First-principles data

vdW-DF2 run on Ca2HfZrAs4 (P2/m), on the lattice of Ca2HfZrP4 finished: calculated band gap Eg = 0.0 eV
HSE06 run on Sr2InSi (C2) finished: calculated band gap Eg = 0.0 eV
TASK run on HfP2O6F2 (P-3m1) finished: calculated band gap Eg = 6.6 eV
HSE06 run on NbWSe2Te2 (P3m1) finished: calculated band gap Eg = 0.0 eV
PBEsol run on Zr2CuAs4 (P-4m2), +0.75% biaxial strain in the (001) plane finished: calculated band gap Eg = 0.0 eV
r2SCAN+SOC run on Ca2La4CoNi3 (Cm), -1% biaxial strain in the (001) plane finished: calculated band gap Eg = 0.0 eV
PBEsol run on ilmenite-type zinc metasilicate finished: calculated band gap Eg = 3.9 eV
r2SCAN run on ordered chalcopyrite zinc tin phosphide, +1.5% uniaxial strain along [110] finished: calculated band gap Eg = 1.2 eV [lab value: unstrained ZnSnP2 (I-42d): band gap = 1.45 eV (298 K)]
DD-r2SCANH run on K2Tl2SeS3 (Fmm2) finished: calculated band gap Eg = 2.6 eV
LDA run on SrCaSb2O4Cl2 (Amm2) finished: calculated band gap Eg = 3.2 eV
PBEsol run on YNi2Ga (R-3m) finished: calculated band gap Eg = 0.0 eV
M06-SX run on NaCl-type magnesium selenide finished: calculated band gap Eg = 3.1 eV [lab value: MgSe (zincblende, F-43m): band gap = 4.0 eV]
GW (G0W0 from HSE06) run on SiGeCl4 (Pmn21) finished: calculated band gap Eg = 4.1 eV
PBEsol run on Sr5Te3SSe (Cm) finished: calculated band gap Eg = 1.5 eV
PBEsol run on wurtzite AlP (P63mc), at 1.5 GPa finished: calculated band gap Eg = 1.8 eV [lab value: AlP (F-43m) at ambient pressure: band gap = 2.5 eV (0 K)]
HSE06 run on Mg2NiN2 (C2/m), -1.5% biaxial strain in the (001) plane (remark: doubtful) finished: calculated band gap Eg = 0.9 eV
HSE06 run on Hf2InN (P63/mmc), +3% biaxial strain in the (11-20) plane finished: calculated band gap Eg = 0.0 eV
HSE06 run on Ba4SbSe2Br (I4/mmm) finished: calculated band gap Eg = 1.2 eV
r2SCAN run on CdHe2HfF6 (Fm-3m) finished: calculated band gap Eg = 7.2 eV
HSE06+D3(BJ) run on Au2Br3Cl (Pm), at 2 GPa (remark: doubtful: the run may have ended in a false, metastable or unconverged electronic or spin state) finished: calculated band gap Eg = 0.0 eV
WC run on Rb4ClBr3 (Pm-3m), +1.2% uniaxial strain along [110] finished: calculated band gap Eg = 4.3 eV
HSE06 run on Sr2PtCoSi2 (P-4m2) finished: calculated band gap Eg = 0.0 eV
HSEsol run on NbNiAl2 (Pmmn), on the lattice of NbNiCu2 finished: calculated band gap Eg = 0.0 eV
HSE12s+SOC run on ScPdCuSn (F-43m) finished: calculated band gap Eg = 0.0 eV
PBEsol+D3(BJ) run on LaLuO3 (Pnma), -1% biaxial strain in the (001) plane finished: calculated band gap Eg = 4.0 eV [lab value: unstrained LaLuO3 (perovskite, Pnma): optical gap = 5.6 eV]
DD-RSH-CAM+SOC run on SrLaAgS3 (C2/m) finished: calculated band gap Eg = 2.4 eV
PBE0-1/3 run on InAl3AsSb3 (Cm) finished: calculated band gap Eg = 2.0 eV
HSE06 run on HfRu2B2 (I4/mmm), at 8 GPa finished: calculated band gap Eg = 0.0 eV
HSE06+D3(BJ) run on NiTe (R-3m), -1% uniaxial strain along [1-100] finished: calculated band gap Eg = 0.0 eV
HSEsol run on BaMgAl (I4/mmm), +1% uniaxial strain along [110] finished: calculated band gap Eg = 0.0 eV
HSE12s run on C2SiGe3 (Cm) finished: calculated band gap Eg = 0.0 eV
AM05 run on Al2Cu (C2/m) finished: calculated band gap Eg = 0.0 eV [lab value: Al2Cu (Al2Cu type, I4/mcm): band gap = 0 eV (a metal, no gap)]